Cu₃SnO₄ in Pnnm
functional: r2SCAN+rVV10
largest atom-resolved magnetic moment: 0.63 Bohr magnetons
magnetization: 0.00 T
E(lowest non-FM order) − E(FM): -9 meV per magnetic atom

CaCu3Ge2V2O12 in Pn-3
functional: r2SCAN
cell volume per atom: 9.5 Å3/atom

Zn₂BeSe₃ in Cc
functional: HSE06
calculated electronic band gap: 3.23 eV

CoAl₂Si in C2/m
functional: r2SCAN
cell volume per atom: 13.6 Å3/atom